{"compound": "ZrK₄S₄", "space_group": "P1̄", "method": "r²SCAN+rVV10", "V/N [Å³ per atom]": 31.8}
{"compound": "CH7N3O4S", "space_group": "P21/c", "method": "HSE06 hybrid DFT", "computed E_g [eV]": 7.24}
{"compound": "NaCaBeCl5", "space_group": "C2/c", "method": "HSE06 hybrid DFT", "computed direct band gap [eV]": 6.81, "computed electronic band gap E_g with SOC included [eV]": 6.81}
{"compound": "Y₆Sr₇SeF₃₀", "space_group": "R3̄", "method": "r²SCAN shifted to the HSE06 gap", "refractive index extrapolated to infinite wavelength": 1.62, "electronic part of the relative permittivity (ε_el)": 2.62, "refractive index n (λ = 589 nm)": 1.64, "birefringence Δn at long wavelengths": 0.005, "optical birefringence at 589 nm": 0.005, "Abbe number": 58}
{"compound": "BaCuPuO5", "space_group": "C2/c", "method": "r2SCAN meta-GGA", "V/N [Å³ per atom]": 15.7}
{"compound": "SiPF", "space_group": "P3m1", "method": "r²SCAN+rVV10", "average net Bader charge per Si atom [e]": 2.51, "average net Bader charge per P atom [e]": -1.62, "average net Bader charge per F atom [e]": -0.89}
{"compound": "In₄Y₃Ge", "space_group": "I4/mcm", "method": "r2SCAN meta-GGA", "abs(C_Q) for Ge [MHz]": 10.1, "highest nuclear quadrupole resonance frequency of germanium [MHz]": 1.68}
{"compound": "AgV2O6", "space_group": "P-1", "method": "r²SCAN shifted to the HSE06 gap", "energy at which direct absorption first reaches 10 per micrometre [eV]": 1.85, "theoretical maximum power conversion efficiency of a 0.5 μm thick solar cell from direct absorption [%]": 21.9}
{"compound": "CoLaCsCl₆", "space_group": "C2", "method": "r²SCAN+U+rVV10", "valence-band effective DOS at 300 K [cm⁻³]": 6.5e+20, "splitting between the top valence band and the next same-spin band [eV]": 0.00, "separation of the valence-band edges of the two spin channels [eV]": 0.07}
{"compound": "PbNaI₃", "space_group": "R3c", "method": "r²SCAN+rVV10", "distance to the convex hull [meV per atom]": 29, "E_coh [eV/atom]": 2.72, "volumetric mass density [g/cm³]": 5.07, "formation energy with SOC [eV/atom]": -0.941}
{"compound": "ZnGaSb2", "space_group": "I-42d", "method": "r²SCAN+rVV10", "ρ × λ (worst axis) [×10⁻¹⁶ Ω m²]": 17.6}
{"compound": "Eu2GeS4", "space_group": "P21/m", "method": "r²SCAN shifted to the HSE06 gap", "RI at 589 nm (along b)": 2.55, "RI at 589 nm (almost normal to the bc plane)": 2.65, "n (λ = 589 nm, E at 3° to c)": 2.86}